DFT results

Crystal & Symmetry & Theory & Longest Ni bond length in the first coordination shell [Å] \\
\hline
intermetallic Ni$_{5}$AgIn$_{6}$ & #47 & GGA-PBE & 2.825 \\